First-principles data

## the reaction SiHCl2* → SiHCl* + Cl* on Co/Si-terminated CoSi2(110)
harmonic transition-state theory on rev-vdW-DF2 results
remark: this method missed its lab check on barriers
log10 of the forward rate constant in s⁻¹ (200 °C): 9.8
log10 of the forward rate constant in s⁻¹ (300 °C): 10.4
log10 of the forward rate constant in s⁻¹ (400 °C): 10.7
log10 of the backward rate constant in s⁻¹ (300 °C, per site at unit coverages): 10.0

## α-quartz SiO2, chromium-on-silicon substitution, charge -1, spin 3/2, about C2 symmetry, nucleus: Si with 4 O at 1.57 to 1.63 Å, 3.2 Å from the atom with the most spin, mean of 2 alike
PBEsol on HSE06 geometries results
net spin on the atom (in its Voronoi cell): 0.011 electrons

## CHOH on Ru(0001) with preadsorbed ethylbenzene (1.3 molecules/nm²), 1.59 nm² cell, PhEt: ethylbenzene
RPBE//rev-vdW-DF2 results
remark: the same calculation in rev-vdW-DF2 missed its lab check on clean surfaces; an adsorbed state may be short-lived; the clean surface's cell may differ in width
change in adsorption energy from the clean surface (positive if weaker): 0.37 eV

## wurtzite Al0.75Sc0.25N in which Si replaces 8.33% of the cations and C replaces 8.33% of the anions, stress-free, one quasi-random Al32Sc12Si4C4N44 cell
LDA results
remark: the same calculation in r2SCAN+rVV10 missed its lab check
electromechanical coupling kt²: 21.0 %

## N at the Se position paired with a vacancy of Se across the layer in a free-standing 2H-WSe2 monolayer
r2SCAN+rVV10 results
most stable charge with Fermi level in mid gap: 0.00 e

## Pt-Hg compound PtHg2 (#123), r2SCAN structure
r2SCAN + SOC results
remark: the lattice has imaginary phonons at 295 K in one or more functionals
ballistic conductance per area (across the (001) plane): 0.509 ×10¹⁵ S/m²
ballistic conductance per area (across the (100) plane): 0.533 ×10¹⁵ S/m²
ballistic conductance per area (across the (110) plane): 0.657 ×10¹⁵ S/m²
ballistic conductance per area (across the (101) plane): 0.488 ×10¹⁵ S/m²
ballistic conductance per area (across the (111) plane): 0.485 ×10¹⁵ S/m²

## a-Si3N4 with an areal density of 4.3 per nm² for NH2 and 4.3 per nm² for NH, reaction N-H* + TiBr4 → N-TiBr3* + HBr, 1.16 nm² cell, gas at 10 Pa
transition-state theory on ωB97M-V//r2SCAN+rVV10 results
remark: r2SCAN+rVV10 missed its lab check on sticking probabilities; includes a surface proton's move; its edge-sharing tetrahedra may be unusually reactive; one patch of a glass that a learned potential made; the adsorbed by-product has given its proton to another atom; the saddle may be that of another motion; the slab has a lower form
log10 of the net rate per site in s⁻¹, ignoring competing reactions (150 °C): -3.2
log10 of the net rate per site in s⁻¹, ignoring competing reactions (250 °C): -0.1
log10 of the net rate per site in s⁻¹, ignoring competing reactions (350 °C): 2.0
log10 of the net rate per site in s⁻¹, ignoring competing reactions (450 °C): 2.5

## amorphous Si4O5N2 network, reaction Si-O + NH3 → Si-NH2 + H-O of one molecule with one Si-O bond, at one 1.61 Å bond picked as typical, with the attacked Si bonded to 3 O and 1 N, and the leaving O to 2 Si at an angle of 149° to the bond
PBE0-D3(BJ) on r2SCAN+rVV10 geometries results
remark: the same calculation in r2SCAN+rVV10 missed its lab check on reaction energies; a learned potential made the glass; other bonds change too
reaction energy (from the free gas and the empty glass, negative if favourable): 1.58 eV

## one molecule of H2O on freestanding holey graphene with one carbon hexagon removed and the 6 C atoms bordering the hole exchanged for N, in its physisorption well
r2SCAN+rVV10 results
largest displacement of an atom of the sheet: 0.03 Å
net spin moment: 0.00 μB

## amorphous Al2O3 with 7.2 OH per nm², surface O atom (bonded to H and Al, and to B of the adsorbate; 0.1 Å below the adsorbate-free surface's top heavy atom) beside intact adsorbed BCl3, coverage 0.90 per nm²
HSE06 ΔSCF on r2SCAN+rVV10 geometries results
remark: its lab check passed, but had no case like this; one small patch, and a learned potential made the glass; the surface is metastable, as it has a lower form; a bond of the surface opens
core-level O 1s binding energy (from the vacuum level of the adsorbate-free surface, calibrated to one measured line): 538.82 eV
core-level O 1s binding-energy shift (relative to the substrate's own line): 2.83 eV

## amorphous form of InGaZnO4, O atom (bonded to 1 In and 2 Ga; 2.37 Å from the defect) at an O vacancy (charge 0; the missing O was bonded to 3 In and 1 Ga; nearest metals Ga at 1.4 Å, In at 1.9 Å, In at 2.2 Å, In at 2.6 Å and Ga at 3.4 Å)
HSE06 on r2SCAN geometries results
remark: such values missed their lab check; a learned potential made the glass
quadrupole coupling C_Q of ¹⁷O: 6.43 MHz

## amorphous InGaZnO_x (In/Ga/Zn molar ratio 5/1/3), In atom (bonded to 6 O at 2.03 to 2.50 Å), defect-free, quenched sample 2
LAK on r2SCAN geometries results
remark: such values missed their lab check, which had only other elements; a learned potential made the glass
quadrupole coupling C_Q of ¹¹⁵In: -335 MHz